First-principles data

Cs2AcYTe4 in Imm2 | DFT-PBEsol | excess enthalpy over a mechanical mixture of P63/mmc CsAcTe2 and P63/mmc CsYTe2: 13.44 meV per atom